Relaxed structures from a DFT study of the Se vacancy at the Se core of the 30° Shockley partial in ZnSe (F-43m)

They can include metastable forms and reference structures, such as a clean host or a free molecule. Learned potentials proposed many of the starting structures, and made any amorphous part.

The defect in the dipole's cell (Se287Zn288, charge +2), relaxed in r2SCAN:
575
Lattice="21.4935 -19.6491 0.9503 20.2659 19.6491 -1.1305 0 0 16.0278" pbc="T T T"
Zn 27.232 10.243 -0.512
Se 27.221 12.68 -0.465
Se 15.668 6.093 -0.392
Se 22.657 6.13 -0.351
Zn 17.992 6.915 -0.352
Zn 24.951 6.97 -0.41
Se 17.979 9.371 -0.38
Se 24.932 9.411 -0.424
Zn 13.329 10.176 -0.446
Zn 20.294 10.201 -0.374
Se 13.357 12.648 -0.439
Zn 15.687 13.456 -0.363
Zn 22.624 13.491 -0.376
Zn 22.722 3.685 -0.272
Se 20.311 12.655 -0.349
Se 22.666 15.942 -0.304
Zn 18.075 16.754 -0.264
Se 25.247 -0.423 -0.075
Zn 20.619 0.407 -0.091
Zn 27.493 0.465 -0.097
Zn 18.492 -2.872 0.082
Zn 25.433 -2.881 0.115
Se 16.2 -3.722 0.154
Se 30.207 -3.629 0.227
Zn 30.189 -6.131 0.318
Se 13.925 -6.982 0.354
Zn 11.595 -3.514 0.401
Zn 9.263 -6.197 0.573
Zn 32.559 -2.918 0.574
Se 9.25 -3.736 0.667
Se 37.234 -3.728 0.663
Zn 4.711 -2.86 0.778
Se 39.694 -0.433 0.811
Se 4.822 -0.41 0.879
Se 32.771 -0.422 0.859
Zn 37.414 0.409 0.861
Zn 2.541 0.431 0.954
Zn 8.976 0.485 1.052
Se 37.581 2.857 1.063
Zn 5.103 3.681 1.189
Zn 33.081 3.79 1.207
Se 9.809 2.759 1.284
Se 33.063 6.208 1.279
Zn 30.744 0.667 1.403
Zn 7.504 6.906 1.374
Se 30.752 3.033 1.454
Se 12.155 6.016 1.513
Zn 28.408 7.024 1.465
Se 28.403 9.451 1.481
Zn 12.206 3.53 1.605
Se 26.126 6.158 1.59
Zn 14.473 6.877 1.607
Se 14.488 9.347 1.565
Se 21.458 9.387 1.627
Zn 16.809 10.175 1.621
Zn 23.764 10.219 1.588
Se 16.837 12.639 1.64
Se 23.765 12.663 1.619
Zn 26.07 13.493 1.56
Se 16.933 2.832 1.703
Se 23.894 2.857 1.74
Zn 19.245 3.662 1.733
Zn 26.158 3.723 1.661
Se 19.173 6.111 1.658
Zn 21.481 6.939 1.65
Zn 19.158 13.47 1.659
Se 19.211 15.928 1.731
Zn 21.531 16.774 1.713
Se 21.787 -0.422 1.926
Se 28.708 -0.409 1.932
Zn 17.158 0.387 1.915
Zn 24.068 0.415 1.911
Se 14.848 -0.459 1.968
Se 24.248 -16.769 2.104
Zn 19.637 -15.95 2.136
Se 19.641 -3.689 2.099
Se 26.642 -3.673 2.14
Zn 15.036 -2.922 2.135
Zn 21.944 -2.873 2.08
Se 19.699 -13.499 2.211
Se 26.654 -13.507 2.209
Zn 22.02 -12.673 2.186
Se 22.041 -10.217 2.209
Zn 24.361 -9.406 2.218
Se 17.394 -6.96 2.243
Se 24.357 -6.944 2.185
Zn 19.702 -6.142 2.18
Zn 26.676 -6.147 2.228
Zn 28.965 -2.896 2.187
Zn 15.123 -12.655 2.3
Se 29.016 -10.262 2.3
Se 15.106 -10.22 2.342
Zn 17.42 -9.407 2.258
Se 31.355 -6.961 2.34
Zn 31.336 -9.448 2.388
Zn 12.781 -6.238 2.402
Se 12.774 -3.794 2.421
Zn 10.454 -9.407 2.498
Zn 33.69 -6.187 2.51
Se 10.447 -6.973 2.555
Se 33.737 -3.706 2.579
Zn 36.09 -2.909 2.67
Zn 8.099 -2.836 2.716
Se 5.817 -3.721 2.763
Zn 40.859 0.414 2.823
Se 36.237 -0.442 2.851
Zn 5.937 0.381 2.932
Zn 33.994 0.457 2.885
Se 8.163 -0.462 3.018
Se 1.386 -0.416 2.951
Zn 36.475 3.708 3.079
Se 6.252 2.843 3.189
Se 34.15 2.885 3.188
Zn 8.648 3.515 3.346
Zn 31.907 7.017 3.302
Se 8.668 6.025 3.371
Zn 29.553 3.823 3.474
Se 29.586 6.233 3.455
Zn 10.983 6.873 3.498
Se 11.003 9.357 3.451
Zn 27.233 10.251 3.498
Se 27.234 12.684 3.542
Se 13.436 2.79 3.628
Se 15.683 6.098 3.615
Zn 24.952 6.971 3.598
Se 17.983 9.377 3.626
Se 24.933 9.411 3.583
Zn 13.326 10.173 3.559
Zn 20.297 10.204 3.633
Se 13.355 12.646 3.567
Zn 15.685 13.455 3.643
Zn 22.621 13.491 3.633
Se 27.332 2.89 3.669
Zn 15.74 3.642 3.696
Zn 22.721 3.686 3.734
Se 22.658 6.13 3.656
Zn 17.998 6.922 3.655
Se 20.31 12.657 3.658
Se 22.658 15.941 3.706
Zn 18.074 16.755 3.744
Se 11.421 -0.534 3.797
Se 20.43 2.852 3.751
Se 18.321 -0.425 3.926
Se 25.247 -0.423 3.931
Zn 20.611 0.408 3.91
Zn 27.493 0.465 3.91
Zn 13.615 0.335 3.998
Se 20.767 -16.782 4.13
Zn 23.094 -15.946 4.109
Se 23.125 -3.683 4.097
Zn 18.467 -2.874 4.093
Zn 25.434 -2.88 4.122
Se 23.168 -13.49 4.184
Zn 18.563 -12.673 4.224
Zn 25.495 -12.679 4.206
Se 25.527 -10.215 4.223
Zn 20.884 -9.405 4.214
Se 20.867 -6.95 4.187
Se 27.865 -6.941 4.243
Zn 16.231 -6.143 4.249
Zn 23.179 -6.141 4.181
Se 16.171 -3.695 4.168
Se 30.207 -3.628 4.234
Se 16.245 -13.498 4.292
Se 18.569 -10.224 4.255
Zn 27.855 -9.418 4.284
Zn 30.189 -6.131 4.323
Zn 13.95 -9.431 4.366
Se 13.939 -6.997 4.39
Zn 11.537 -2.837 4.404
Se 11.625 -10.204 4.484
Zn 9.278 -6.148 4.582
Zn 32.559 -2.918 4.58
Se 9.262 -3.725 4.663
Se 37.233 -3.728 4.67
Zn 4.703 -2.863 4.79
Se 39.696 -0.432 4.818
Se 4.778 -0.412 4.93
Se 32.773 -0.422 4.867
Zn 37.416 0.409 4.867
Zn 2.511 0.433 4.98
Se 37.581 2.857 5.07
Zn 5.089 3.697 5.176
Zn 33.082 3.79 5.214
Se 33.064 6.207 5.286
Zn 7.502 6.919 5.341
Zn 30.746 0.667 5.411
Se 9.892 2.765 5.39
Se 30.752 3.033 5.461
Se 12.181 6.09 5.523
Zn 28.408 7.027 5.472
Se 28.406 9.454 5.487
Zn 12.195 3.623 5.575
Se 26.128 6.16 5.597
Zn 14.501 6.907 5.607
Se 14.499 9.372 5.572
Se 21.466 9.397 5.634
Zn 16.82 10.189 5.627
Zn 23.772 10.231 5.594
Se 16.842 12.65 5.647
Se 23.778 12.676 5.625
Zn 26.085 13.513 5.557
Zn 10.251 0.286 5.718
Se 16.952 2.85 5.717
Se 23.894 2.858 5.746
Zn 19.254 3.673 5.744
Zn 26.159 3.724 5.668
Se 19.183 6.123 5.666
Zn 21.488 6.948 5.658
Zn 19.162 13.475 5.667
Se 19.211 15.932 5.74
Zn 21.531 16.777 5.723
Se 21.783 -0.42 5.928
Se 28.709 -0.408 5.938
Zn 17.152 0.407 5.915
Zn 24.065 0.416 5.915
Se 14.88 -0.432 5.966
Se 24.237 -16.765 6.109
Zn 19.636 -15.949 6.141
Se 19.636 -3.686 6.104
Se 26.642 -3.672 6.146
Zn 21.938 -2.87 6.086
Se 19.7 -13.499 6.218
Se 26.65 -13.493 6.208
Zn 22.021 -12.673 6.191
Se 22.042 -10.217 6.215
Zn 24.362 -9.405 6.222
Se 17.394 -6.953 6.249
Se 24.357 -6.943 6.191
Zn 19.701 -6.138 6.189
Zn 26.677 -6.146 6.233
Zn 14.99 -2.873 6.169
Zn 28.966 -2.895 6.194
Zn 15.125 -12.658 6.311
Se 29.016 -10.252 6.292
Zn 17.42 -9.4 6.264
Se 31.357 -6.958 6.345
Se 12.721 -3.732 6.342
Se 15.111 -10.225 6.358
Zn 31.339 -9.445 6.389
Zn 12.751 -6.161 6.381
Zn 10.456 -9.397 6.504
Zn 33.692 -6.185 6.516
Se 10.444 -6.966 6.558
Se 33.739 -3.704 6.586
Zn 36.092 -2.908 6.678
Zn 8.144 -2.846 6.698
Se 5.84 -3.696 6.769
Zn 40.848 0.417 6.838
Se 8.212 -0.419 6.921
Se 36.241 -0.44 6.86
Zn 5.972 0.463 6.9
Zn 33.997 0.458 6.893
Se 1.371 -0.414 6.977
Zn 36.477 3.708 7.088
Se 6.263 2.899 7.179
Se 34.151 2.886 7.196
Zn 8.65 3.646 7.308
Zn 31.908 7.02 7.307
Se 8.66 6.116 7.363
Zn 29.553 3.825 7.48
Se 29.588 6.235 7.461
Zn 10.993 6.906 7.506
Se 11.008 9.384 7.462
Zn 27.237 10.26 7.502
Se 27.239 12.695 7.546
Se 13.446 2.836 7.61
Se 15.692 6.117 7.624
Zn 24.956 6.977 7.604
Se 17.991 9.387 7.634
Se 24.938 9.418 7.59
Zn 13.333 10.186 7.567
Zn 20.304 10.212 7.64
Se 13.36 12.657 7.575
Zn 22.631 13.501 7.637
Se 27.332 2.891 7.676
Zn 15.753 3.664 7.7
Zn 22.727 3.69 7.742
Se 22.663 6.135 7.663
Zn 18.007 6.933 7.663
Se 20.319 12.665 7.665
Zn 15.69 13.462 7.652
Se 22.673 15.952 7.712
Se 20.438 2.855 7.76
Zn 18.078 16.757 7.754
Se 11.462 -0.459 7.896
Se 18.33 -0.42 7.927
Se 25.247 -0.422 7.936
Zn 20.615 0.41 7.918
Zn 27.493 0.465 7.916
Zn 13.702 0.405 7.958
Se 20.764 -16.779 8.137
Zn 23.09 -15.942 8.114
Se 23.123 -3.682 8.102
Zn 18.459 -2.867 8.096
Zn 25.432 -2.879 8.128
Se 23.169 -13.487 8.191
Zn 18.565 -12.672 8.231
Zn 25.496 -12.673 8.209
Se 25.528 -10.21 8.229
Zn 20.886 -9.405 8.221
Se 20.868 -6.95 8.194
Se 27.866 -6.937 8.248
Zn 23.18 -6.141 8.188
Se 16.166 -3.693 8.169
Se 30.208 -3.626 8.24
Se 16.248 -13.499 8.303
Se 18.571 -10.222 8.261
Zn 27.856 -9.415 8.283
Zn 16.222 -6.137 8.251
Zn 30.191 -6.129 8.328
Zn 11.553 -2.852 8.339
Zn 13.944 -9.405 8.365
Se 13.923 -6.971 8.369
Se 11.626 -10.201 8.488
Zn 9.285 -6.143 8.579
Zn 32.56 -2.917 8.587
Se 9.278 -3.712 8.667
Se 37.237 -3.723 8.679
Zn 4.718 -2.845 8.785
Se 39.698 -0.431 8.836
Se 4.823 -0.391 8.907
Se 32.771 -0.42 8.873
Zn 37.418 0.409 8.879
Zn 2.541 0.434 8.981
Zn 9.447 0.355 9.014
Se 37.583 2.857 9.079
Zn 5.084 3.707 9.173
Zn 33.082 3.793 9.221
Se 9.802 2.81 9.331
Se 33.064 6.21 9.293
Zn 7.491 6.951 9.349
Zn 30.744 0.669 9.417
Se 30.753 3.035 9.468
Zn 12.164 3.578 9.546
Se 12.163 6.065 9.526
Zn 28.409 7.029 9.477
Se 28.406 9.456 9.493
Se 26.129 6.162 9.604
Zn 14.485 6.898 9.61
Se 14.496 9.367 9.579
Se 21.469 9.4 9.641
Zn 16.818 10.188 9.633
Zn 23.775 10.234 9.599
Se 23.782 12.68 9.631
Zn 26.088 13.518 9.559
Se 16.957 2.852 9.721
Zn 19.259 3.675 9.749
Zn 26.16 3.726 9.675
Se 19.187 6.125 9.673
Zn 21.492 6.952 9.665
Se 16.845 12.65 9.655
Zn 19.166 13.477 9.673
Se 19.221 15.935 9.748
Zn 21.544 16.78 9.73
Se 23.896 2.859 9.755
Se 21.79 -0.42 9.934
Se 28.709 -0.407 9.945
Zn 17.156 0.406 9.909
Zn 24.07 0.416 9.923
Se 14.882 -0.425 9.964
Se 24.238 -16.762 10.112
Se 19.634 -3.687 10.106
Zn 21.937 -2.871 10.092
Zn 19.639 -15.949 10.151
Se 19.703 -13.499 10.226
Se 26.648 -13.484 10.216
Zn 22.024 -12.673 10.2
Se 22.045 -10.217 10.223
Zn 24.365 -9.406 10.232
Se 17.39 -6.953 10.25
Se 24.359 -6.943 10.199
Zn 19.699 -6.138 10.193
Zn 26.678 -6.146 10.239
Se 26.643 -3.672 10.152
Zn 14.982 -2.87 10.158
Zn 28.966 -2.895 10.2
Zn 15.122 -12.648 10.316
Se 29.013 -10.228 10.302
Zn 17.419 -9.399 10.269
Se 12.71 -3.718 10.334
Se 15.105 -10.212 10.358
Zn 31.34 -9.433 10.4
Se 31.357 -6.949 10.354
Zn 12.753 -6.145 10.366
Zn 10.457 -9.396 10.505
Zn 33.694 -6.18 10.524
Se 10.448 -6.965 10.559
Se 33.739 -3.701 10.593
Zn 8.155 -2.85 10.692
Zn 36.092 -2.906 10.685
Se 5.847 -3.689 10.771
Zn 40.873 0.415 10.847
Se 8.215 -0.415 10.95
Se 36.237 -0.439 10.867
Zn 5.963 0.443 10.921
Zn 33.993 0.459 10.899
Se 1.405 -0.411 10.987
Zn 36.477 3.71 11.094
Se 6.236 2.888 11.183
Se 34.151 2.887 11.203
Zn 8.596 3.664 11.28
Zn 31.908 7.022 11.314
Se 8.649 6.128 11.365
Zn 29.554 3.826 11.487
Se 29.588 6.236 11.467
Zn 10.99 6.9 11.506
Se 11.007 9.379 11.469
Zn 27.234 10.253 11.508
Se 13.436 2.831 11.594
Se 15.687 6.112 11.627
Zn 24.954 6.975 11.612
Se 17.989 9.385 11.64
Se 24.935 9.416 11.597
Zn 13.332 10.183 11.573
Zn 20.303 10.211 11.646
Se 13.359 12.655 11.582
Se 27.234 12.689 11.551
Zn 22.633 13.5 11.644
Se 27.333 2.891 11.683
Zn 15.749 3.659 11.693
Zn 22.725 3.689 11.75
Se 22.661 6.134 11.671
Zn 18.004 6.931 11.666
Se 20.32 12.664 11.672
Zn 15.69 13.46 11.658
Se 22.683 15.951 11.722
Se 20.435 2.854 11.769
Zn 18.077 16.756 11.758
Se 18.341 -0.426 11.922
Se 25.248 -0.423 11.945
Zn 13.668 0.406 11.927
Zn 20.626 0.409 11.923
Zn 27.493 0.466 11.924
Se 11.512 -0.535 11.989
Se 20.771 -16.78 12.146
Zn 23.099 -15.946 12.125
Se 23.125 -3.683 12.107
Zn 18.463 -2.874 12.1
Zn 25.434 -2.881 12.136
Se 23.171 -13.49 12.201
Zn 18.566 -12.673 12.237
Zn 25.498 -12.677 12.224
Se 25.529 -10.213 12.241
Zn 20.887 -9.405 12.227
Se 20.868 -6.951 12.198
Zn 23.181 -6.142 12.195
Se 16.162 -3.697 12.167
Se 30.207 -3.625 12.248
Se 16.247 -13.496 12.305
Se 18.572 -10.223 12.265
Zn 27.854 -9.41 12.299
Se 27.865 -6.934 12.259
Zn 16.227 -6.144 12.254
Zn 30.19 -6.127 12.339
Zn 13.942 -9.403 12.369
Se 13.919 -6.961 12.366
Zn 11.545 -2.868 12.35
Se 11.624 -10.198 12.495
Zn 9.282 -6.17 12.577
Zn 32.559 -2.916 12.595
Se 9.281 -3.738 12.661
Se 37.236 -3.725 12.685
Zn 4.731 -2.854 12.795
Se 39.696 -0.431 12.833
Se 4.861 -0.4 12.947
Se 32.771 -0.42 12.881
Zn 9.559 0.433 12.926
Zn 37.416 0.411 12.882
Zn 2.567 0.428 13.005
Se 37.584 2.859 13.084
Zn 5.089 3.693 13.195
Zn 33.081 3.792 13.227
Se 9.788 2.855 13.305
Se 33.064 6.209 13.299
Zn 30.744 0.669 13.424
Zn 7.49 6.942 13.364
Se 30.752 3.035 13.475
Zn 12.147 3.585 13.502
Se 12.165 6.06 13.535
Zn 28.41 7.027 13.484
Se 28.406 9.455 13.499
Se 26.128 6.16 13.611
Zn 14.486 6.894 13.613
Se 14.493 9.361 13.586
Se 21.465 9.396 13.649
Zn 16.815 10.182 13.64
Zn 23.772 10.231 13.607
Se 23.782 12.68 13.639
Zn 26.089 13.514 13.567
Se 16.941 2.839 13.727
Zn 26.16 3.725 13.682
Se 19.177 6.119 13.68
Zn 21.485 6.947 13.672
Se 16.841 12.645 13.661
Zn 19.162 13.472 13.68
Zn 21.535 16.773 13.733
Se 23.896 2.858 13.762
Zn 19.25 3.67 13.757
Se 19.214 15.929 13.752
Se 14.914 -0.466 13.924
Se 21.786 -0.421 13.946
Zn 17.202 0.396 13.908
Zn 24.069 0.415 13.931
Se 28.708 -0.408 13.953
Se 24.245 -16.768 14.127
Se 19.64 -3.689 14.109
Zn 21.943 -2.872 14.096
Zn 19.64 -15.949 14.157
Se 19.702 -13.499 14.233
Se 26.651 -13.497 14.232
Zn 22.023 -12.674 14.208
Se 22.044 -10.218 14.23
Zn 24.364 -9.407 14.241
Se 24.358 -6.944 14.207
Zn 19.702 -6.142 14.199
Se 26.642 -3.674 14.161
Zn 15.048 -2.909 14.195
Zn 28.965 -2.895 14.209
Zn 15.122 -12.652 14.319
Se 29.013 -10.236 14.315
Zn 17.421 -9.407 14.273
Se 17.393 -6.96 14.252
Zn 26.678 -6.148 14.252
Se 15.105 -10.216 14.358
Zn 31.34 -9.441 14.41
Se 31.357 -6.955 14.362
Zn 12.767 -6.186 14.38
Se 12.732 -3.717 14.351
Zn 10.459 -9.403 14.516
Zn 33.693 -6.184 14.531
Se 10.447 -6.965 14.571
Se 33.738 -3.704 14.6
Zn 8.178 -2.894 14.68
Zn 36.091 -2.908 14.691
Se 5.863 -3.688 14.787
Zn 40.856 0.416 14.846
Se 8.395 -0.437 14.913
Se 36.238 -0.44 14.871
Zn 6.056 0.409 14.949
Zn 33.994 0.458 14.906
Se 1.382 -0.418 14.977
Zn 36.476 3.71 15.1
Se 6.263 2.862 15.2
Se 34.15 2.886 15.209
Zn 8.615 3.657 15.309
Zn 31.907 7.017 15.322
Se 8.654 6.113 15.382
Zn 29.553 3.824 15.494
Se 29.586 6.234 15.475
Zn 10.992 6.885 15.523
Se 11.007 9.365 15.478
Se 13.382 2.78 15.613
Se 27.332 2.89 15.691
Zn 15.734 3.65 15.704
Se 20.432 2.85 15.773
Se 18.329 -0.426 15.949
Zn 14.179 0.546 15.935
Zn 23.098 -15.946 16.136
Se 23.123 -3.683 16.115
Se 20.77 -16.78 16.153
Se 23.171 -13.491 16.208
Zn 18.564 -12.673 16.243
Zn 25.499 -12.68 16.235
Se 25.528 -10.217 16.249
Zn 20.884 -9.406 16.234
Se 20.866 -6.951 16.206
Zn 23.18 -6.142 16.202
Se 16.245 -13.497 16.311
Se 18.569 -10.223 16.273
Zn 27.857 -9.423 16.315
Se 27.866 -6.944 16.269
Zn 16.235 -6.175 16.265
Zn 13.946 -9.422 16.375
Se 11.624 -10.204 16.504
